{"compound": "aqueous scission of the silicon–germanium bond in Si(GeH3)2(OH)-GeH3 (a molecular model for SiGe) by HF in the presence of H3O⁺", "system": "3 further explicit waters, etchant at 1 mol/L, its parts already together, associative path", "method": "ωB97M-V/SMD//B3LYP-D4", "remark": "this method missed its lab check; ωB97M-V's barriers for Ge and SiGe are far above those from measured etch rates", "gas-phase electronic energy term in the Gibbs free energy barrier ΔG‡ at 25 °C [kJ mol⁻¹]": 108.4, "solvation part of ΔG_act (continuum model, T = 25 °C) [kJ mol⁻¹]": -80.1, "zero-point component ΔE_ZPE of the Gibbs activation energy at 25 °C [kJ mol⁻¹]": 14.4, "thermal correction to ΔH‡ at 25 °C (ZPE not included) [kJ mol⁻¹]": -2.0, "activation entropy term −TΔS‡ at 25 °C [kJ mol⁻¹]": 61.8}